Simulation summary

Within HSE06 ΔSCF, an O atom (bonded to 1 Si at 1.63 Å and 2 Ga at 1.93 to 2.06 Å; 1.8 Å from the defect's centre; 0.6 Å into the amorphous SiO2 from the interface at the metal face (0001) of Al0.25Ga0.75N) at a Ga dangling bond (backed by three N) with added F (charge 0; at the interface at the metal face (0001) of Al0.25Ga0.75N) in a stack of SiO2 on the polar faces of Al0.25Ga0.75N (remark: atoms' shifts narrowly missed their lab check; one small model of the interface; the passivant doesn't stay bonded at the defect; the defect has rebonded away from its first site) is found to have a defect-induced shift in the O 1s binding energy of the same atom of 0.89 eV. Dissolved Ca in Ni2Al3 (P-3m1) (rich limits set by the pure elements or spontaneous vacancies, ignoring other compounds) was studied in PBEsol on r²SCAN geometries (remark: the same calculation in r2SCAN missed its lab check; this route is in doubt), where its activation energy for Ni-vacancy-mediated diffusion at equilibrium under Ni-rich conditions, referenced to the most stable site equals 6.13 eV, its Ni-rich equilibrium activation enthalpy of diffusion via V_Al, with its most stable site as the zero of energy equals 2.57 eV, its Al-rich equilibrium activation enthalpy of diffusion via V_Ni, with its most stable site as the zero of energy equals 1.99 eV and its activation energy for Al-vacancy-mediated diffusion at equilibrium under Al-rich conditions, referenced to the most stable site equals 3.60 eV.